First-principles data

Calculations on V2Mn5Co2Ga3 [I4mm] with r2SCAN yield an average volume per atom of 13.0 Å³/atom.
With r2SCAN, we obtain for DyCuCd [P-62m] a ρ of 9.17 g/cm^3, an energy relative to the most stable decomposition products of -2 meV/atom and an electronic DOS g(EF) of 0.59 per eV per atom.
Calculations on Y4ZrN5 [I4/m] with r²SCAN+rVV10, for the best-conducting or the mean polarisation yield an energy of the lowest-lying plasmon mode for the most conducting or the mean polarization of 1.62 eV.
With Boltzmann equation in r²SCAN+rVV10, we obtain for ordered Hf0.5Zr0.5S3 [Pm] (temperature: 300) a mean κ_lat at T = 300 K obtained by solving the phonon Boltzmann equation with r2SCAN force constants of 11.08 W/(m·K), a lowest directional κL at 300 K (r2SCAN+vdW) of 1.60 W/(m·K), a highest-to-lowest directional ratio of lattice thermal conductivity κl at 300 K obtained by solving the BTE with r2SCAN force constants of 13.42, a mean phonon Γ/ω (r2SCAN+vdW, 300 K) of 1.2 % and an off-diagonal fraction κOD/κL at 300 K (BTE, r2SCAN) of 1.00 %.
With phonons at Γ and the response to a field (r²SCAN+rVV10), we obtain for ordered Cd0.5Zn0.5Sb2 [F222] (temperature: 600, bands: hse06, carriers: electrons, doping: 19) a static permittivity entered in the AMSET transport calculation of 31.0 and an effective energy of the polar optical phonons of 11 meV.
With r²SCAN, from the elastic constants, we obtain for KNa5AlAs3 [P-1] a longitudinal elastic wave velocity of the polycrystalline aggregate of 4.19 km s⁻¹, a polycrystalline transverse sound velocity of 2.47 km s⁻¹ and a ΘD (elastic) of 276 K.
With r²SCAN+rVV10, we obtain for a (0001)-oriented surface of BiRh3S6 [P-31c] (remark: may be polar) a γ_surf of 0.79 J/m².
Calculations on MgV4O9 [P4/n] with r²SCAN+U yield an enthalpy of formation of -2.52 eV atom⁻¹.
Calculations on Cd2ZnBe7Te10 [C2] with r²SCAN+rVV10 yield an average volume per atom of 25.0 Å³/atom.
With r2SCAN, we obtain for the (120) surface of HgGa2SiP4 [Pmn21] a γ_surf of 0.68 J/m².
Calculations on Hf4Pd3Se [Amm2] with r2SCAN yield a modulus of rigidity of 45 GPa and an E-modulus of 122 GPa.
With G₀W₀@r²SCAN, with spin-orbit coupling where it matters, at 300 K, we obtain for Sb4TeS5 [Pmn21] (start: r²SCAN, carriers: electrons) a m*_DOS (electrons, G0W0) of 1.32 mₑ.
With r2SCAN, we obtain for PaTcGe [Pnma] a modulus of rigidity of 66 GPa and an E-modulus of 172 GPa.
With G0W0 with spin-orbit coupling, we obtain for Li2Cd3GeTe3Se2S [P1] a theoretical band gap of 1.97 eV.
With r²SCAN+rVV10, we obtain for BaPdS2 [Cmcm] an average volume per atom of 25.3 Å³/atom.
With r²SCAN+rVV10, we obtain for ordered In0.5Ga2.5S4 [Cc] a magnetic moment per atom of 0.00 μB/atom.